Simulation summary

- an O vacancy near the interface of Al2O3 on In0.5Ga0.5As(110), 2.5 Å into the amorphous Al2O3 from interface 2, the lower (110) face of In0.5Ga0.5As against Al2O3, at a site bonded to 3 Al: TASK (remark: one site in one model; includes a wider rearrangement of the stack; not converged with the cell's size; a lower structure may be missing; the same calculation in HSE06 missed its lab check) transition level above valence band of In0.5Ga0.5As (+2/0) 0.16 eV